Computed values

compound  symmetry  system  theory  result
Ca2AgCu2  C2/c  -  r2SCAN+D3(BJ)  density of states within about 0.2 eV of the Fermi level 0.417 states/eV per atom
triclinic Y6CoBr10  P-1  -  optB88-vdW  largest spin moment on one atom 0.138 μB
hexagonal Au2Ag7  P-62m  -  EAM (force field)  elastic constant C44 14.90 GPa; Poisson's ratio (Hill average) 0.385; longitudinal speed of sound in a polycrystal 3.393 km/s; transverse speed of sound in a polycrystal 1.470 km/s; elastic Debye temperature 191.3 K
α-Ti  P63/mmc  substitutional aluminum (AlTi), site fraction 1/36  SevenNet-0 (machine-learned potential)  substitution energy -1.42 eV